We ran r2SCAN+rVV10 on C9Fe3O9Te2 (P-1) (at 0.5 GPa) and found that its longest distance from Fe to its first shell of neighbours is 1.781 Å and its change in volume is -3.722 %.